Ba2OI2 [Ibam] | PBE | volume per atom: 37.2 A^3/atom
Ni3Bi2S2 [C2/m] | PBE | magnetic moment per atom: 0.00 μB per atom
SbPS4 [I41] | PBE | magnetic moment per atom: 0.00 μB per atom
Sc3MgNi2Si4 [Cm] | r²SCAN | volume per atom: 16.0 A^3/atom
MnFe6Ge6 [P6/mmm] | PBE | volume per atom: 13.4 A^3/atom
La2NiCuZn2 [Pmc21] | PBE | E_form: -0.34 eV/atom
BaLa2Se4 [C2/m] | HSEsol | calculated smallest valence-to-conduction band separation at the same k-point: 2.79 eV | mass per unit volume: 4.82 g/cm3 | E_hull (compound itself excluded from the hull): 70 meV per atom
K2Mn2MoN4 [P42/nnm] | r²SCAN | volume per atom: 17.8 A^3/atom
LaErSeS2 [Pnma] | PBE (remark: 4f moments left out) | magnetic moment per atom: 0.00 μB per atom
RbCu3PdO6 [P-3m1] | r²SCAN | mass per unit volume: 3.99 g/cm3 | E_hull (compound itself excluded from the hull): 20 meV per atom | cohesive energy Ec: 3.85 eV/atom | Fermi-level density of states: 0.30 per eV per atom
ZrTiN2Cl2 [P21/m] | HSE06 | calculated smallest valence-to-conduction band separation at the same k-point: 2.24 eV
FeCo2B [I-4] | PBE | volume per atom: 9.4 A^3/atom